Calculated properties

1. AgAlGeS4 (I-4, #82): DFT (PBEsol) ΔH_f -0.6 eV atom⁻¹
2. Cs2KVBr6 (Fm-3m, #225): MS2 magnetization M 0.2 Bohr magnetons per atom
3. BaPbHgO2I2 (Cm, #8): r2SCAN meta-GGA (remark: doubtful: two programs disagree under PBEsol) m_e* 0.82 m_0
4. In3GaPAs3 (Cm, #8), +1% biaxial strain in the (001) plane: r2SCAN meta-GGA strain-induced change in total energy 1.764 meV/atom, average in-plane stress (σ_xx + σ_yy)/2 (tensile > 0) 1.075 GPa
5. Cu2SnTe3 (Imm2, #44), +1% biaxial strain in the (010) plane: r2SCAN meta-GGA volume 29 Å^3/atom
6. Mg2Ni2Si3 (C2/m), at 4 GPa: r2SCAN meta-GGA distance from silicon to the furthest atom in its first coordination sphere 2.946 Å, volume change -3.073 %
7. SrMgLiSi2 (P42/mmc): DFT (PBEsol) volume 21 Å^3/atom
8. cadmium(II) sulfide (R3m, #160), at 1.5 GPa: r2SCAN+SOC harmonic average of the effective mass of holes over crystal directions 0.412 m_0; vs expt.: CdS (wurtzite, zincblende) at ambient pressure: hole mass = 0.8 m_e (300 K)
9. Cu2CoAl4 (P4/mmm, #123): MACE-MPA-0 (machine-learned potential) volume 14 Å^3/atom
10. Na2SiMoN4 (I-4, #82), +1.5% biaxial strain in the (001) plane: HISS (remark: doubtful) harmonic average of the effective mass of holes over crystal directions 2.029 m_0
11. CdZnSe2 (Pmc21): DFT-LDA m_e* 0.06 m_0
12. Fe5Co2Ni5 (C2/m, #12): optPBE-vdW magnetization M 1.6 Bohr magnetons per atom
13. Ti3In (P4/mmm, #123): MACE-MPA-0 (machine-learned potential) (remark: doubtful: it relaxed to a cell whose proportions differ from the given one's by over 8%) stiffness matrix element C11 90.07 GPa, stiffness matrix element C12 98.22 GPa, stiffness matrix element C13 79.21 GPa, stiffness matrix element C33 143.8 GPa, stiffness matrix element C44 61.14 GPa
14. Sc2InGa2N5 (I4mm, #107): r2SCAN meta-GGA E_onset (α = 10 μm⁻¹) 3.241 eV, optical reflectance for 589 nm light 26.86 %, optical constant n at 589 nm 3.139, optical constant n at 193 nm 2.440, Im(ñ) at 193 nm 2.075
15. kesterite Ag2CdSnSe4: DFT (PBEsol) volume 27 Å^3/atom
16. MnIn12 (Im-3, #204): DFT (PBEsol) optical reflectance for 589 nm light 83.54 %, optical constant n at 589 nm 1.821, Im(ñ) at 589 nm 6.024, optical constant n at 193 nm 0.206, Im(ñ) at 193 nm 1.867
17. Hg2SnGeSb3P (P1, #1), on the lattice of Hg2SnGeAs3P: DFT (PBEsol) theoretical band gap E_g 0.0 eV
18. La2Pt8P (Amm2, #38), +2.4% uniaxial strain along [100], other dimensions held: r2SCAN meta-GGA DOS within ~0.4 eV of E_F 0.445 states/eV per atom, strain-induced change in total energy 8.955 meV/atom, σ (uniaxial, tension positive) 6.231 GPa
19. Fr3HI2 (P-3m1, #164): PET-MAD-S 1.6+D3(BJ) (machine-learned potential) volume 49 Å^3/atom
20. VMn2Ge (P4/mmm, #123): DFT (PBEsol) crystallographic density D_x 8.370 g/cm³, mean nearest-neighbor separation 2.470 Å, lattice parameter a 3.964 Å, lattice parameter c 2.947 Å, average distance from the Ge site to its 8 nearest neighbors 2.470 Å
21. Zr4NbC3N2 (R-3m, #166): DFT (PBEsol) DOS within ~0.2 eV of E_F 0.239 states/eV per atom
22. MnPt2 (Pnma): r2SCAN meta-GGA theoretical band gap E_g 0.0 eV
23. krypton (Fm-3m, #225): HSE06+D3 theoretical smallest direct gap 8.651 eV, harmonic average of the effective mass of holes over crystal directions 2.668 m_0; vs expt.: Kr (solid, Fm-3m): band gap = 11.6 eV (single crystal)
24. lithium metaaluminate (Aem2, #39): MACE-MPA-0 (machine-learned potential) relative energy vs. I-42d ordering 89.06 meV/atom
25. TaCo3Si5 (I-4m2, #119): PET-OMat-S (machine-learned potential) compression modulus 175 GPa
26. Al5As4Sb (Imm2, #44), +1.2% biaxial strain in the (001) plane: vdW-DF-cx theoretical band gap E_g 1.0 eV
27. MoPd (Pmma), +4.5% biaxial strain in the (100) plane: PET-OMAD-S (machine-learned potential) strain-induced change in total energy 66.37 meV/atom, average in-plane stress (σ_xx + σ_yy)/2 (tensile > 0) 14.45 GPa
28. Pd2AuCuSn4 (P-31m, #162): HSE06 hybrid DFT (remark: doubtful: it includes the strain energy of another functional's geometry) relative energy vs. P-3m1 ordering 8.632 meV/atom
29. manganese monoboride (I41/amd, #141): DFT (PBEsol) S-wave velocity of the polycrystalline material 5.157 km/s, θ_D from elastic constants 849.2 K; vs expt.: MnB (Pnma): Debye temperature = 356 K (calorimetric, low-temperature specific heat)
30. Ga5NPAs3 (Cm, #8), at 4 GPa: GFN1-xTB (tight binding) volume 20 Å^3/atom
31. YTaBi2O8 (Immm, #71): DFT (PBEsol) (remark: doubtful: the cells may differ in a second way, such as a distortion that only some of them made, so their differences needn't come from the stated change) relative energy vs. Cmmm ordering -4.164 meV/atom
32. CoTi2S4 (C2/m, #12), at 2 GPa: WC DOS within ~0.2 eV of E_F 0.562 states/eV per atom